Calculated properties

According to r2SCAN+rVV10, behierite (tantalum borate) (partner: Ag(001), face: (1 0 0)) has an adhesion energy per unit area on Ag(001) calculated with r2SCAN+rVV10 of 0.81 J m⁻².